Calculated properties

Calculations on the (11-20) surface of AlB2P3 in P3m1 (6.8 Å film) with PBE+D3 yield an ionization energy of 5.39 eV.
With HSE06@PBE, we obtain for the (110) surface plane of chalcopyrite lithium indium telluride (thickness t = 6.9 Å) an ionization energy of 5.97 eV.
With revPBE+D3(BJ), we obtain for a sheet of GeAsSe in Pnna (3 layers) an ionization energy of 5.43 eV.
With GGA-PBEsol, we obtain for the (010) surface plane of ordered Sn$_{0.5}$Ge$_{0.5}$O$_{2}$ in #65 (thickness t = 6.6 Å) an ionization energy of 7.72 eV.